Simulation summary

compound, space group, system, functional, "nearest-neighbour Mg–S distance, charge state +2 [Å]", "nearest-neighbour Mg–S distance, charge state 0 [Å]"
stibnite Sb2S3, Pnma, interstitial Mg, HSE06, 2.35, 2.35